DFT results

compound  space group  system  theory  remark  energy relative to the FM-initialized state [meV per Cr atom]
Cr2PBr2I  Pmm2  no spin  LDA  doubtful: it includes the strain energy of another functional's geometry  367.9